| formula | space group | system | method | remark | result |
|---|---|---|---|---|---|
| Mo3FeAl2 | P4mm | - | DFT-PBEsol | - | volume 14 Å³ per atom |
| MnSiO4 | Cmmm | neutral Si monovacancy (V_Si), 36-atom cell, from the pure elements | DFT (r2SCAN) | doubtful: it includes the strain energy of another functional's geometry | defect formation energy 14.1 eV |
| ordered HgS0.5Te0.5 | R3m | - | DFT-PBE | - | density of states within about 0.2 eV of the Fermi level 0.072 states/eV per atom |
| Zn2FeNb | P4/mmm | (110) facet, 5.8 Å film | DFT-PBEsol | - | net moment 0.6 μB per atom |
| ScSbS2Te | - | two-dimensional crystal | DFT-PBE | doubtful | electron affinity 4.6 eV |
| ordered Hf0.25Zr0.25Ti0.5O2 | Pmm2 | P replacing O (P_O) (site 4 of 8), 1 in 16 | DFT-PBEsol | doubtful: it includes the strain energy of another functional's geometry | substitution energy 8.4 eV |
| ordered HgS0.5Se0.5 | P3m1 | (11-20) facet, 4.3 Å film | DFT-PBEsol | - | ionization potential 5.5 eV |
| ordered Sb2Se1.5Te1.5 | Pm | - | PBE+D3(BJ) | - | lattice constant a 7.192 Å; lattice constant b 4.147 Å; lattice constant c 9.974 Å; density 6.361 g/cm³; mean distance to the nearest neighbour 2.883 Å; β of the conventional cell 103.8 ° |